Simulation summary

Within HSE, a Si dangling bond (backed by one Ge, one O and one Si) with P in place of the Si near the interface of HfO2/SiO2 on Si0.5Ge0.5(001) strained to Si (0.6 Å into the Si0.5Ge0.5 from interface 1, the upper (001) face of Si0.5Ge0.5 against SiO2) (remark: one site in one model; shallow levels aren't counted) is found to have a thermodynamically stable charge state for all Fermi levels in the Si₀.₅Ge₀.₅ gap of 0.00 e.

Within r2SCAN on r2SCAN+rVV10 geometries, a free-standing (112) film of 8 cation layers cut from tetragonal (P42/nmc) ZrO2 (indexed on a 3.6 × 3.6 × 5.2 Å cell, with 3 H2O taken up on each face per 37 Å² cell) (remark: not checked against measurements; it may have no barrier to the lower form; only metastable) is found to have an energy with respect to the bulk monoclinic (P21/c) phase and isolated H₂O at 0 K of 4.1 meV per cation.

the reconstructed clean β-Ga₂O₃(010) surface after replacement of 5.1 O atoms per nm² with 2 F each (cell area 1.37 nm²) was studied in r2SCAN+rVV10 (remark: a rebuilt layer, which a real surface needn't reach), where its number of cleaved back bonds in the supercell equals 15.

an extra Ca atom in amorphous silicon oxycarbide with 9% C and no H (charge 0, mean over cells' lowest sites) was studied in HSE06 on r2SCAN geometries (remark: not checked against measurements; the glass is a bond-switching model), where its solution energy relative to a free Ca atom equals -3.20 eV.

Within r2SCAN + T-matrix, the Ge_{In} defect in InP (defect charge of +1) (remark: not checked against measurements; the defect's scattering is probably a little low; a weak resonance can come from the cell's size) is found to have a resonance frequency for phonon scattering of 3.0 THz.

the aqueous conversion of [Hf(H3SiO4)2(OH)2(H2O)2] (octahedral, singlet, ligand bound by 2 O, protonated at O ×6) to [Hf(H3SiO4)2(OH)2(H2O)3] (pentagonal bipyramidal, singlet, ligand bound by 2 O, protonated at O ×6) (balanced by liquid water; ligand, in any protonation state: silicate) was studied in ωB97M-V/SMD//B3LYP-D4 with no outer waters (remark: not checked against measurements), where its change in standard Gibbs free energy at 25 °C equals 24.3 kJ mol⁻¹.

Within HSE06 on r2SCAN geometries, a Ga atom (bonded to 4 O; 3.41 Å from the defect) at an O vacancy (charge +2; the missing O was bonded to 1 In, 1 Ga and 1 Zn; nearest metals Zn at 2.0 Å, Ga at 2.3 Å, In at 2.5 Å, Ga at 3.1 Å and Ga at 3.3 Å) in a-InGaZnO₄ (remark: such values missed their lab check; a learned potential made the glass) is found to have a quadrupole interaction constant C_Q of the ⁷¹Ga nucleus of 18.4 MHz.

Within r2SCAN+rVV10, rock salt ZnO with uncompensated vacancies on 4.17% of the O sites (stress-free, Zn48O46 cell) is found to have an effective number of nearest neighbors of Zn of 5.7, a d_mean(Zn), bond length of 2.127 Å, an effective number of nearest neighbors of O of 6.0 and a d_mean(O), bond length of 2.126 Å.

Within r2SCAN (VASP), interstitial Na atom at an intrinsic stacking fault (ISF) on (111) in Ge (Fd3̄m) (charge state +1, relative to its most stable bulk site) (remark: not checked against measurements) is found to have a site energy ΔE for 6-fold Ge coordination, 1.6 Å from the central plane of the planar defect of -0.549 eV, a site energy ΔE for 4-fold Ge coordination, 4.5 Å from the central plane of the planar defect of -0.017 eV, a site energy ΔE for 4-fold Ge coordination, 5.3 Å from the central plane of the planar defect of -0.011 eV and a site energy ΔE for 4-fold Ge coordination, 11.1 Å from the central plane of the planar defect of 0.002 eV.

A C atom (bonded to H and 2 C, and to O of the surface) of intact adsorbed benzene on O-covered Ir(111) (0.25 ML, fcc sites, 2×2) (areal coverage of 0.98 per square nanometer) was studied in PBEsol ΔSCF on r2SCAN+rVV10 geometries (remark: its lab check passed, but had no case like this; a bond of the surface opens), where its C 1s binding energy (referenced to the Fermi level, calibrated to one measured line) equals 285.47 eV.

Within rev-vdW-DF2, Cl atom adsorbed on Rh(211) at a Cl precoverage of 3.7 nm⁻² (A = 1.07 nm²) is found to have a nearest-neighbour Cl_ads–Rh_surf distance of 2.33 Å.

the gas-phase ion-pair formation e⁻ + SiCl(NHMe) → Si(NHMe)⁺ + Cl⁻ + e⁻ was studied in ωB97M-V//ωB97X-D3(BJ) (remark: not checked against measurements), where its 0 K thermochemical threshold energy equals 7.47 eV.